Simulation summary

With HSE, we obtain for a neutral antimony vacancy (V(Sb)) (next to 2 Al and 2 Ga) in Ga3AlSb4 (space group P-4m2) (periodic cell with 32 atoms) a theoretical gap between filled and empty levels of 0.000 eV.

Calculations on Re substituting for As (6-fold site) in As2Se3 (space group C2/m) (1 in 12) with optB88-vdW (remark: doubtful: it includes the strain energy of another functional's geometry) yield a substitution energy of 0.89 eV.

With rVV10, we obtain for a neutral tellurium vacancy (V(Te)) (next to 3 Mo) in WMoSe2Te2 (space group Pmm2) (24-atom simulation cell, with respect to the elemental phases) a formation energy of 2.59 eV.

With HSE, we obtain for BiAsS3 (space group Pnma) a lattice constant a of 10.21 Å, a lattice constant b of 3.763 Å, a lattice constant c of 13.26 Å, a density of 4.958 g/cm³, a mean distance to the nearest neighbour of 2.424 Å and a shortest distance between two atoms of 2.272 Å.

Calculations on the (100) face of Pt2Ni5Ga2 (space group C2/m) (10.5 Å thick film) with OFR2 (remark: doubtful: it includes the strain energy of another functional's geometry) yield a surface energy of 2.20 J/m2.

Calculations on Sr3Cu2Zn2Sb4 (space group P-3m1) with PBE0-1/3 (remark: doubtful) yield a theoretical widest gap near the Fermi level of 1.189 eV and a theoretical gap between filled and empty levels of 1.189 eV.

With MACE-MPA-0 (machine-learned potential), we obtain for CoAg3Zn4 (space group P4/mmm) a bulk modulus of 91 GPa.

Calculations on nickel substituting for gold (Ni(Au)) in CaMg2Au2 (space group P2/m) (on 1 of 12 sublattice sites) with r²SCAN yield a lattice constant a of 4.212 Å, a lattice constant b of 6.213 Å, a lattice constant c of 4.213 Å, a mean distance from the doped site to its 5 nearest neighbours of 2.618 Å and a change in volume per atom of -1.052 %.

With GGA-PBEsol, we obtain for the (010) face of MgCdZn3Te5 (space group Cm) (4.4 Å thick film) a surface energy of 0.27 J/m2.

With r²SCAN+SOC, we obtain for the (100) surface of Ti2Pt2Pd (space group P4/mbm) (3.6 Å film) (remark: doubtful: it includes the strain energy of another functional's geometry) a surface energy of 1.95 J/m2.

With GGA-PBEsol, we obtain for tellurium substituting for antimony (Te(Sb)) in BaMg2Sb2 (space group C2/c) (on 1 of 16 sublattice sites) (remark: doubtful) a net spin moment of the cell of 1 μB.

Calculations on Ni substituting for Ga in L12 Fe3Ga (space group Pm-3m) (1 in 8) with GGA-PBEsol yield a lattice constant a of 3.584 Å, a mean distance from the doped site to its 12 nearest neighbours of 2.514 Å and a change in volume per atom of -1.215 %.

With SCAN+rVV10, we obtain for Mg8PSe7 (space group Cm) (well-separated dopants) a net spin moment of the cell of 2 μB and a largest spin moment on one atom of 0.327 μB.

Calculations on wurtzite-stannite Cu2HgSiS4 with r²SCANh yield a theoretical band gap of 1.47 eV.

With r²SCAN, we obtain for the (101) face of Sc3Ir2Zn (space group P4/mmm) (6.1 Å thick film) a surface energy of 2.06 J/m2.

With MS-PBEl, we obtain for hydrogen substituting for nitrogen (H(N)) (site 2 of 4) in Ti7NbN8 (space group R-3m) (4.17% H doping) a density of states within about 0.4 eV of the Fermi level of 0.399 states/eV per atom.

With r²SCAN, we obtain for the (100) face of BaIrPtGa2 (space group P4/nmm) (8.7 Å thick film) a surface energy of 1.03 J/m2.

Calculations on RhNi4Cu15 (space group P4/mmm) with GGA-PBEsol yield a bulk modulus of 186 GPa.

Calculations on sulfur substituting for oxygen (S(O)) (site 7 of 8) in HfTiGe2O8 (space group Pm) (on 1 of 32 sublattice sites) with DD-PBE0 (remark: doubtful: the cells may differ in a second way, such as a distortion that only some of them made, so their differences needn't come from the stated change) yield a theoretical widest gap near the Fermi level of 3.673 eV and a theoretical gap between filled and empty levels of 3.673 eV.

Calculations on bismuth substituting for titanium (Bi(Ti)) in B11 TiAu (on 1 of 16 sublattice sites) with r²SCAN yield a substitution energy of 1.94 eV.

Calculations on Au8Ga2Sb (space group C2/m) with MACE-MPA-0 (machine-learned potential) yield a volume of 18.8 Å³/atom.

With PBEsol+DMFT, we obtain for a neutral sulfur vacancy (Vac(S)) (site 3 of 4) in VMo2TaS8 (space group Imm2) (periodic cell with 24 atoms) a largest lasting moment of a d shell in the paramagnet of 0.770 μB and a largest instantaneous moment of a d shell of 1.904 μB.

Calculations on a slab model of the (100) surface of chromium diphosphide (CrP2) (~7 Å thick, outermost Cr replaced by W) with DFT-LDA yield a density of states within about 0.2 eV of the Fermi level of 0.544 states/eV per atom.

Calculations on SrHOI (space group P6_3mc) with r²SCAN yield a hole mass (harmonic mean over directions) of 0.890 m_e.

Calculations on bismuth substituting for polonium (Bi(Po)) in Cs2PoI6 (space group Fm-3m) (on 1 of 4 sublattice sites) with BEEF-vdW (remark: doubtful: the moment doesn't fit the electron count, so bands are partly filled on this k-mesh) yield a net spin moment of the cell of 0.690 μB and a largest spin moment on one atom of 0.048 μB.

With GGA-PBEsol, we obtain for Ge8S3SeTe4 (space group Cm) a shear modulus (Hill average) of 23.10 GPa, a Young's modulus (Hill average) of 58.18 GPa and a Poisson's ratio (Hill average) of 0.259.

Calculations on arsenic substituting for sulfur (As(S)) in AuCu2GaS4 (space group I-42m) (on 1 of 16 sublattice sites) with r²SCAN-L yield a density of states within about 0.4 eV of the Fermi level of 0.575 states/eV per atom.

Calculations on NbCoPb (space group F-43m) with LDA (VWN) yield a theoretical band gap of 0.97 eV.

Calculations on V2GaC (space group P63/mmc) with r²SCAN+SOC yield a density of states within about 0.4 eV of the Fermi level of 0.560 states/eV per atom.

Calculations on the (010) surface of Na3LiWO5 (space group P-1) (11.4 Å film) with GGA-PBEsol yield an ionization energy of 4.42 eV.

Calculations on a slab model of the (111) surface of PrSn3 (approximately 8 Å thick) with GGA-PBEsol (remark: doubtful) yield a density of states within about 0.2 eV of the Fermi level of 1.761 states/eV per atom.

Calculations on RbMgCrBr6 (space group P312) with PET-OMat-S (machine-learned potential) yield a shear modulus (Hill average) of 6.97 GPa, a Young's modulus (Hill average) of 17.97 GPa, an elastic constant C11 of 33.02 GPa, an elastic constant C12 of 12.30 GPa, an elastic constant C13 of 8.50 GPa and an elastic constant C33 of 15.10 GPa.